defect complex of an oxygen vacancy and an added fluorine atom near the a-Al₂O₃/a-SiO₂ heterointerface (distance from interface 2 into the amorphous Al₂O₃: 1.2 Å) was studied in HISS (remark: one site in one model; not checked against measurements), where its binding energy of F relative to a free F atom (positive if bound), charge state +1 before and after binding equals 6.87 eV and its binding energy of F relative to a free F atom (positive if bound), Fermi level at the CBM of amorphous Al₂O₃ equals 2.55 eV. A Si dangling bond (backed by two Si and one Ge, a centre of the Pb family) with added F near the interface of SiO₂ layer on Si₀.₅Ge₀.₅(001) strained to match silicon in-plane (0.9 Å deep in Si₀.₅Ge₀.₅, measured from interface 1) was studied in HISS (remark: one site in one model; the site was built around H, so may be tight; a lower structure may be missing; the passivant doesn't stay bonded at the defect; the defect moves or rebonds away from this site; its rebonding leaves an atom further out short of a bond; not checked against measurements), where its binding energy of F relative to a free F atom (positive if bound), charge state -1 before and after binding equals 3.72 eV. a Si dangling bond (backed by two Si and one O) with added F near the interface of Al-doped HfO2/SiO2 on Si(001) (0.5 Å deep in Si, interface 4, bottom Si(001)/SiO₂ interface) was studied in r2SCAN (remark: one site in one model; the site was built around H, so may be tight; a lower structure may be missing; not checked against measurements), where its binding energy of F relative to a free F atom (positive if bound), charge state 0 before and after binding equals 6.36 eV, its dissociation energy to release a free F atom with the Fermi level at the VBM of Si (positive if bound) equals 6.36 eV, its BE relative to gas-phase atomic F (EF = (EC + EV)/2 of Si, positive = favorable binding) equals 6.36 eV and its fluorine binding energy referenced to the free atom for a Fermi level at the silicon conduction band edge (positive when bound) equals 6.36 eV. an N dangling bond + F, backed by two Si, near the interface of Si₃N₄ on polar Al₀.₂₅Ga₀.₇₅N faces (1.8 Å deep in a-Si₃N₄ on N-face Al₀.₂₅Ga₀.₇₅N (0001̄), interface 2) was studied in r2SCAN (remark: one site in one model; the site was built around H, so may be tight; a lower structure may be missing; the passivant doesn't stay bonded at the defect; the defect moves or rebonds away from this site; not checked against measurements), where its F removal energy referenced to the free atom at EF = (Ec + Ev)/2 of Al₀.₂₅Ga₀.₇₅N (positive if bound) equals 2.72 eV and its BE w.r.t. free F atom (positive = bound, EF at Al₀.₂₅Ga₀.₇₅N CB edge) equals 4.17 eV.